With r²SCAN, we obtain for a Zn atom (bonded to 4 O; 3.75 Å from the defect) at an O vacancy holding one H (charge +1; as H on metal; the missing O was bonded to 1 In, 1 Ga and 1 Zn; nearest metals Ga at 1.7 Å, Zn at 2.1 Å, In at 2.3 Å, Zn at 2.8 Å and Zn at 3.0 Å) in amorphous InGaZnO4 (remark: such values missed their lab check; a learned potential made the glass) a quadrupole coupling C_Q of ⁶⁷Zn of 12.7 MHz and a field-gradient asymmetry η of 0.79.